At the r2SCAN+rVV10 level, tricarbonyl(trimethylenemethane)ruthenium adsorbed on a full inhibitor layer of trichloro(propyl)silane (bound by Si(nPr)Cl3 → SiC3H7Cl2* + Cl*; 1.7 per nm²), less one molecule per cell, on clean (100)-oriented TiN surface (1.78 nm² cell) (remark: its electronic state is in doubt) shows a shortest distance from the molecule's O to the surface's Ti of 2.44 Å, a height of the precursor's Ru above the undisturbed layer's top heavy atom of -1.8 Å and a net Bader charge of the adsorbed molecule of -0.07 e.

At the r2SCAN+rVV10 level, acetylacetone (enol) adsorbed on amorphous TiO2 with 4.1 OH per nm² (1.46 nm² cell) (remark: one patch of a glass that a learned potential made) shows a shortest distance from the molecule's O to the surface's Ti of 2.09 Å, a shortest distance from the molecule's H to the surface's O of 1.40 Å, an elongation of the molecule's most stretched O-H bond on adsorption of 3 % and a net Bader charge of the adsorbed molecule of 0.04 e.